DFT results

Calculations on a parallel bilayer of CdI2-type ZnBr2 on ZrSe2 sliding from AbC AbC to AbC BcA stacking (sites labeled bottom to top, uppercase for anions and lowercase for cations, strained to the same lattice parameter) with r2SCAN+rVV10 (remark: not checked against measurements; rough, as the fitted sliding curve is poor; the shear stress is rough) yield an ideal interlayer shear strength for sliding from AbC AbC stacking of 302 MPa.
Calculations on the PtSSe/SnS₂ heterobilayer (PtSSe on top, ordered Se-Pt-S from the bottom) under interlayer sliding from AbC AcB to AbC BaC stacking (sites labeled bottom to top, uppercase for anions and lowercase for cations, strained to the same lattice parameter) with DFT (LDA) (remark: not checked against measurements) yield a maximum interlayer shear stress for sliding out of AbC AcB stacking of 502 MPa.